Computed values

rhombohedral Mg3MoO6 (space group R-3, rhombohedral), wavelength: 850, thickness: 1000, diameter: 20, bias: 1, gap: HSE06, bands: hse06 / a photodiode's simulation (drift-diffusion, with HSE06's gap and carriers and r2SCAN's spectrum) (remark: for evenly absorbed light, since the calculation absorbs none) / saturation photocurrent density 515.5 A/cm²
Cd2ZnSe3 (space group Imm2) / a photodiode's simulation (drift-diffusion, with HSE06's gap and carriers and r2SCAN+rVV10's spectrum) (remark: for evenly absorbed light, since the calculation absorbs none) / saturation photocurrent density 573.3 A/cm²
tetragonal CuCd2GaTe4 (space group I-42m, tetragonal) / a photodiode's simulation (drift-diffusion, with HSE06's gap and AMSET on r2SCAN's bands) / saturation photocurrent density 7347.2 A/cm² / QE at 470 nm 100 %
2H-CuAlO2 / a photodiode's simulation (drift-diffusion, with HSE06's gap and AMSET on r2SCAN's bands) (remark: for evenly absorbed light, since the calculation absorbs none) / saturation photocurrent density 3993.4 A/cm²
rhombohedral Co2Sn3Te3 (space group R-3, rhombohedral) / a photodiode's simulation (drift-diffusion, with HSE06's gap and AMSET on r2SCAN's bands) / saturation photocurrent density 7081.3 A/cm²
cubic Ba8SrB6N12 (space group Pm-3m, cubic) / a photodiode's simulation (drift-diffusion, with HSE06's gap and AMSET on r2SCAN's bands) (remark: for evenly absorbed light, since the calculation absorbs none) / saturation photocurrent density 4846.3 A/cm²
rock-salt NaCl (space group Fm-3m, cubic) / a photodiode's simulation (drift-diffusion, with HSE06's gap and AMSET on r2SCAN's bands) (remark: for evenly absorbed light, since the calculation absorbs none) / saturation photocurrent density 107.0 A/cm²